{"compound": "SiO2 on the basal planes of 4H-SiC", "system": "O atom (bonded to 2 Si at 1.59 to 1.64 Å with an angle of 168°; 2.8 Å from the defect's centre; 2.6 Å into the amorphous SiO2 from the interface at the Si face (0001) of 4H-SiC) at a Si dangling bond (backed by three C) with added SH (charge 0; 0.8 Å into the amorphous SiO2 from the interface at the Si face (0001) of 4H-SiC) in a stack", "method": "PBEsol ΔSCF on HSE06 geometries", "remark": "atoms' shifts narrowly missed their lab check; one small model of the interface", "O 1s binding energy shift with respect to the same atom without the defect [eV]": -0.76, "initial-state contribution to the O 1s core-level shift relative to the same atom without the defect [eV]": -0.60, "O 1s chemical shift due to final-state effects, relative to the same atom in the defect-free system [eV]": -0.16}
{"compound": "Rh(acac)(CO)2* → Rh(CO)2* + acac* on Rh(111) with 6.4 CH3 nm⁻² preadsorbed", "system": "1.57 nm² cell, acac: acetylacetonate", "method": "harmonic transition-state theory on optB88-vdW//rev-vdW-DF2", "remark": "the same calculation in rev-vdW-DF2 missed its lab check on clean surfaces' barriers; any barrier to entering the layer is left out; DFT didn't follow the whole path; may be too fast, as any rise to the separated fragments isn't counted", "log10 γ (reaction probability per gas-phase collision with the surface, no blocking by the layer, 300 °C)": -8.9}
{"compound": "monoclinic HfO2(-111), bare", "system": "reaction Si2H6 → SiH3* + SiH3* (dissociative adsorption), calculated in a cell of 1.31 square nanometers", "method": "rev-vdW-DF2//r2SCAN+rVV10", "remark": "r2SCAN+rVV10 missed its lab check on barriers; a barrierless path may exist; a higher saddle may lie on the way", "energy barrier relative to the adsorbed reactants [eV]": 0.47, "saddle-point energy relative to the reactant asymptote [eV]": -0.37, "E_a,rev [eV]": 0.88, "overall reaction barrier, taken as the largest uphill energy difference from any earlier to any later state [eV]": 0.47}
{"compound": "cubic Dy2O3", "system": "Mg_i", "method": "HSE06", "remark": "this charge state isn't settled", "nearest-neighbor Mg-O distance (charge state -2) [angstrom]": 2.11}
{"compound": "HfZrO4", "space_group": "Pc, monoclinic", "system": "H_i-Sr_Hf associate, polar orthorhombic phase, Hf and Zr in alternate (001) planes, charge 0, spin 1/2, about C1 symmetry, nucleus: H with 1 O at 0.97 Å, 1 Zr at 2.42 Å, 1 Hf at 2.43 Å and 1 Sr at 2.81 Å, part of the defect, 3.95 Å from the atom with the most spin", "method": "PBEsol on HSE06 geometries", "remark": "this charge is never the stable one", "¹H Fermi contact coupling [MHz]": -0.03, "¹H dipolar hyperfine coupling T (A∥ = a_iso + 2T) [MHz]": 0.82, "site spin magnetisation (Voronoi-cell integration) [electrons]": 0.000}
{"compound": "(0001) surface of α-Al2O3, hydroxylated with 15.3 bridging OH per nm²", "system": "reaction O-H* + BMe3 → O-BMe2* + CH4 (first ligand exchange), calculated in a cell of 1.37 square nanometers", "method": "HSE06-D3(BJ)//r2SCAN+rVV10", "remark": "not checked against measurements", "adsorption energy E_ads of the reactant (negative = exothermic) [eV]": -0.55, "reaction energy from separated reactants to separated products [eV]": -1.29, "E(adsorbed products before desorption) − E(separated reactants) [eV]": -1.50, "desorption energy of the gas-phase product [eV]": 0.21}
{"compound": "Cl-covered Pd(100) at a coverage of 13.2 Cl atoms/nm², starting from the clean surface", "system": "reaction HCl(g) → Cl(surface) + 1/2 H2(g), simulation cell with a 1.21 nm² cross-section parallel to the surface", "method": "r2SCAN+rVV10", "remark": "this method missed its lab check; a rebuilt layer, which a real surface needn't reach; its electronic state is in doubt; r2SCAN+rVV10's magnetism here may be an artefact", "average reaction energy from zero to this coverage [eV]": -0.52}
{"compound": "wurtzite ZnO", "space_group": "P63mc", "system": "Ag on Zn's site next to Li on Zn's site, charge 0, spin 1, about Cs symmetry, nucleus: Li with 4 O at 1.94 to 2.05 Å, part of the defect, 3.36 Å from the atom with the most spin", "method": "HSE06", "smallest-magnitude principal value of the ⁷Li hyperfine tensor [MHz]": -1.16, "⁷Li A-tensor eigenvalue with the second-largest absolute value [MHz]": 1.21, "⁷Li A-tensor eigenvalue with the largest absolute value [MHz]": -1.99}
{"compound": "2H-MoSe2 (P63/mmc) with F on 6.25% of the Se sites (2.0×10²¹ cm⁻³)", "system": "bulk layered crystal, periodic array of neutral dopants, at the undoped r2SCAN+rVV10 lattice, site symmetry m, no spin-orbit coupling", "method": "r2SCAN on r2SCAN+rVV10 geometries", "remark": "not checked against measurements; another form is close in energy, and other methods may prefer it", "computed centre of gravity of the majority-spin impurity band in the band gap above the top of the valence band [eV]": 0.24, "computed E_min − E_VBM for the majority-spin impurity band in the gap [eV]": 0.10, "computed top of the spin-up (majority) in-gap impurity band, referenced to the valence band top [eV]": 0.42, "majority-spin in-gap impurity band (IB) filling factor [%]": 100, "fraction of the majority-spin in-gap impurity band localized on F [%]": 6, "projection of the spin-up (majority) in-gap impurity band onto the atoms adjacent to F [%]": 75}
{"compound": "MoO2Cl2* dissociation to MoO2Cl* + Cl* on CH3/Mo(110) with 3.6 CH3 species/nm²", "system": "1.12 nm² of surface per periodic cell", "method": "harmonic transition-state theory on rev-vdW-DF2", "remark": "this method missed its lab check on clean surfaces' barriers; may be too fast, as any rise to the separated fragments isn't counted", "log10 of the forward rate constant in s⁻¹ at 200 °C": 7.2, "log10 of the forward rate constant in s⁻¹ at 300 °C": 8.1, "log10 of the forward rate constant in s⁻¹ at 400 °C": 8.7}
{"compound": "amorphous In-Ga-Zn oxide (In:Ga:Zn = 1:3:2)", "system": "O atom (bonded to 1 Ga and 2 Zn; 3.74 Å from the defect) at an O vacancy (charge +2; the missing O was bonded to 2 Ga and 1 Zn; nearest metals Ga at 1.9 Å, Zn at 2.6 Å, Ga at 2.6 Å, Ga at 3.3 Å and Zn at 3.4 Å)", "method": "LAK on r2SCAN geometries", "remark": "such values missed their lab check; a learned potential made the glass", "electric quadrupole coupling constant C_Q of the O-17 nucleus [MHz]": 4.67}
{"compound": "anion-substituted WZ ZnO ([Se] = 4.17% of anions)", "system": "stress: 0, cell: Zn48O46Se2, polarization reversal path: lowest found without constraints, formula units switched: 48", "method": "r2SCAN+rVV10", "remark": "not checked against measurements", "energy barrier to polarisation reversal, ΔE_b [meV per formula unit]": 64.2}